DFT results

r2SCAN+rVV10 predicts that CsAl2Hf4N3 (P-3) has a density of 6.48 g/cm³, an energy above competing phases of 178 meV/atom, a cohesive energy of 6.12 eV/atom and a states at Fermi level of 0.35 per eV per atom.

PBEsol predicts that Ba$_{2}$La$_{3}$AsSe$_{2}$S$_{2}$ (#139) has a net magnetic moment of 0.00 μB per atom.

r²SCAN predicts that Sc$_{5}$ON$_{4}$ (#87) has a surface energy of the lowest termination of the easiest face of 1.37 J/m² and a work function of the lowest termination of the easiest face of 2.02 eV.

r²SCAN predicts that Ni$_{5}$Pt$_{3}$ (#65) has a net magnetic moment of 0.68 μB per atom.

r²SCAN predicts that W$_{2}$MoGe (#129) has a shear modulus of 155 GPa and a Young's modulus of 386 GPa.

r2SCAN+rVV10 gives NH$_{4}$C$_{2}$HO$_{4}$N$_{6}$ (#14) a bulk modulus of 26 GPa.

r2SCAN+rVV10 predicts that CsNb$_{16}$Si$_{4}$Te$_{16}$ (#83) has a density of 5.97 g/cm³, an energy above competing phases of 3 meV/atom, a cohesive energy of 5.31 eV/atom and a states at Fermi level of 0.12 per eV per atom.

r²SCAN predicts that ScPtAl (Imma) has a computed band gap of 0.00 eV.